Formula & Case & Functional & DOS near E_F (about ±0.2 eV) [states/eV per atom] \\
\hline
V2MoReS8 & nanosheet & DFT-PBE & 0.383 \\